First-principles data

Q: What does vdW-DF2 give for a neutral missing chromium atom (site 2 of 2) in chromium niobium molybdenum nitride Cr2NbMoN4 (No. 156) (32-atom cell, from the pure elements) (remark: doubtful: it includes the strain energy of another functional's geometry)?
A: The formation energy E_f is 0.09 eV.

Task: estimate the PBEsol result for a neutral missing nitrogen atom (next to 2 Mo and 4 Ti) in zirconium titanium molybdenum nitride Zr2Ti4MoN7 (No. 2) (42-atom cell, from the pure elements).
Answer: formation energy E_f 1.53 eV

Q: What does SevenNet-0+D3(BJ) (machine-learned potential) give for a neutral missing sodium atom (site 2 of 2) in sodium thallium indium sulfide Na2TlInS4 (No. 10) (32-atom cell, from the pure elements)?
A: The formation energy E_f is 2.82 eV.

Q: What does r2SCAN+D4 give for neutral sulfur on the selenium site (site 2 of 5) in ordered In0.375Ga0.625Se0.625S0.375 (No. 156) (64-atom cell, from the pure elements)?
A: The formation energy E_f is -0.21 eV.